DFT results

Q: What does r2SCAN+SOC give for Au3InSnBi (space group R3, No. 146) (+1.8% shear strain between [11-20] and [1-100])?
A: The density of states within about 0.2 eV of the Fermi energy is 0.363 states/eV per atom.

Q: What does r2SCAN meta-GGA give for Pd3Bi (space group Pmmn, No. 59) (on the lattice of Pd3Sn)?
A: The density of states within about 0.2 eV of the Fermi energy is 0.512 states/eV per atom.